Simulation summary

When La<sub>2</sub>Y<sub>2</sub>Sb<sub>3</sub>Bi [I4/mmm] is calculated with r²SCAN, the energy of mixing ΔE<sub>mix</sub> (reference states: La<sub>4</sub>Sb<sub>3</sub>Bi and Y<sub>4</sub>Sb<sub>3</sub>Bi, both in space group I4/mmm) is 36.87 meV atom⁻¹.